Computed values

According to r2SCAN, Ni2Pd3Cu2Au (P4mm) has a ρ of 11.75 g/cm3, an E_hull (compound itself excluded from the hull) of 46 meV/atom, a cohesive energy of the solid of 4.15 eV atom⁻¹ and a total density of states (TDOS) at E_F of 0.50 per eV per atom.
According to r2SCAN, MgWAg2 (P4/nmm) has a ρ of 10.23 g/cm3 and an E_hull (compound itself excluded from the hull) of 55 meV/atom.
According to r2SCAN+DMFT at 600 K with a fixed double counting, VPd6Sn (P4/mmm) (double counting: fixed, bands: r2scan, kelvin: 600) has a magnetic-ion character at the poorer band edge in DMFT, set to 0 if gapless or if a wide band determines the gap of 0.00 %.
According to r2SCAN, NaSrP (Pnma) has a relative energy of the half-Heusler phase of 9 meV/atom.
According to r2SCAN+U, CdMn3O4 (P-43m) has a magnetic moment of 0.00 Bohr magnetons per atom.
At the r2SCAN+rVV10 level, AgRuS3 (P3m1) (remark: the magnetic order is undecided) shows a magnetic moment of 0.00 Bohr magnetons per atom.
At the r2SCAN+U level, Mg2VO3 (P-3m1) shows a magnetic moment of 0.00 Bohr magnetons per atom.
According to HSE06, LiAl(CO3)2 (R-3) has a theoretical smallest valence-to-conduction band separation at the same k-point of 7.37 eV.
According to r2SCAN+rVV10, Bi3Se2S2 (C2/m) has a formation energy from the elements of -0.29 eV atom⁻¹.
According to r2SCAN, TiAlSi2C3N (P3m1) has a bulk modulus of 224 GPa.
According to r2SCAN+U, NaVF5 (C2/c) has a formation energy from the elements of -3.07 eV atom⁻¹.
According to r2SCAN+rVV10, CoNi2P (Pnma) has a ρ of 7.91 g/cm3, an E_hull (compound itself excluded from the hull) of 93 meV/atom, a cohesive energy of the solid of 4.92 eV atom⁻¹ and a total density of states (TDOS) at E_F of 0.38 per eV per atom.
According to r2SCAN+rVV10, CoAu2Te5 (P2/m) (remark: the magnetic order is undecided) has a largest atomic magnetic moment of 0.13 Bohr magnetons, a magnetic polarization J of 0.00 T, an unsigned degree of spin polarisation at E_F of 16 % and an energy advantage of parallel spin alignment over the best alternative arrangement of -2 meV per magnetic atom.
According to r2SCAN+rVV10, UReO6 (P21/c) has a formation energy from the elements of -2.47 eV atom⁻¹.
According to r2SCAN, NiGe4 (Cmmm) (non-spin-polarized) has a ρ of 6.82 g/cm3, a cohesive energy of the solid of 3.78 eV atom⁻¹ and a total density of states (TDOS) at E_F of 0.401 per eV per atom.
At the r2SCAN level, Ca4HfAs4 (C2/m) shows a formation energy from the elements of -1.28 eV atom⁻¹.
According to r2SCAN, ZrTcO4 (P-421m) has a cell volume per atom of 12.0 Å³/atom.
At the r2SCAN level, GaSi3N5 (C2/m) shows a cell volume per atom of 11.2 Å³/atom.
At the AFQMC on cohesion (against r2SCAN+rVV10) level, Li3CuTe2 (P-4m2) shows an AFQMC correction to E_coh of -0.04 eV atom⁻¹.
According to r2SCAN, Ga2Ge7 (Pmma) has a ρ of 5.47 g/cm3, an E_hull (compound itself excluded from the hull) of 45 meV/atom, a cohesive energy of the solid of 3.60 eV atom⁻¹ and a total density of states (TDOS) at E_F of 0.11 per eV per atom.
According to PBEsol, Nb2VN3 (P-3m1) has a modulus of rigidity (G) of 210 GPa and an elastic modulus of 522 GPa.
At the r2SCAN level, Ga2SiO5 (P-1) shows a theoretical smallest valence-to-conduction band separation at the same k-point of 4.52 eV.
At the r2SCAN level, Ti6Ge (P21/m) shows a ρ of 5.15 g/cm3, an E_hull (compound itself excluded from the hull) of 50 meV/atom, a cohesive energy of the solid of 4.81 eV atom⁻¹ and a total density of states (TDOS) at E_F of 0.70 per eV per atom.
According to r2SCAN, YTa3N6 (P21/c) has a cell volume per atom of 12.3 Å³/atom.
At the r2SCAN+DMFT at 600 K with a fixed double counting level, YCo4Si2 (P42/mnm) (double counting: fixed, bands: r2scan, kelvin: 600) shows a magnetic-ion character at the poorer band edge in DMFT, set to 0 if gapless or if a wide band determines the gap of 0.00 %.
At the r2SCAN level, Zn4CoMnGe3Te9 (Cm) shows an energy advantage of parallel spin alignment over the best alternative arrangement of -85 meV per magnetic atom.
At the r2SCAN level, Co2IrSn (R-3m) shows a cell volume per atom of 15.2 Å³/atom.
According to r2SCAN+rVV10, NbPd3Te3 (Pmma) has a magnetic moment of 0.00 Bohr magnetons per atom.
According to PBEsol, CrNb5O6 (P4/mmm) has a cell volume per atom of 11.9 Å³/atom.
According to r2SCAN, LaRu2As2 (I4/mmm) has a bulk modulus of 110 GPa.
At the PBEsol level, ScTiFe2 (Cmcm) shows a formation energy from the elements of -0.23 eV atom⁻¹.
At the r2SCAN+rVV10 level, Zn3Sb2P4 (P-1) (non-spin-polarized) shows a ρ of 4.48 g/cm3 and a cohesive energy of the solid of 2.93 eV atom⁻¹.